Crystal & Method & Remark & Co-Cl distance in the transition state (breaking bond) [Å] & Magnitude of the transition state's imaginary frequency (rigid slab) [cm-1] & Net Bader charge on the adsorbate in the transition state [e] & Zero-point correction to the forward barrier [eV] \\
\hline
the reaction CoCl* → Co* + Cl* on Si-terminated CoSi2(111) & rev-vdW-DF2 & - & 2.71 & 120 & -0.65 & -0.01 \\
CoCl$_{2}$(a) → CoCl(a) + Cl(a) on the Co(0001) facet & rev-vdW-DF2 & it probably has a faster way to split & 2.83 & 79 & -0.66 & -0.02 \\